DFT results

- WC (P-6m2), Zn migration by the interstitial mechanism: r²SCAN Bader charge of Zn (at the transition state) 0.05 e, magnetic moment of Zn (at the transition state) 0 μB, relaxation volume (at the transition state) 15.0 Å³, shortest Zn-C distance (at the transition state) 1.93 Å, shortest Zn-W distance (at the transition state) 2.24 Å
- (0001)-oriented wurtzite-phase ZnO, surface-hydroxylated to 5.6 bridging OH groups/nm², surface Zn atom (bonded to 4 O; 1.3 Å below the adsorbate-free surface's top heavy atom; one of 4 alike) beside intact adsorbed HfCp(NMe2)3, surface concentration Γ = 0.92 nm⁻²: r2SCAN on r2SCAN+rVV10 geometries (remark: the slab has an unscreened polarization field; partly dissociated, with a bond stretched by over 18%; a bond of the surface opens; less sure, as electrons probably drifted into a level that the hole pulls down) Bader charge of Zn (with the core hole, counting its charge) 1.84 e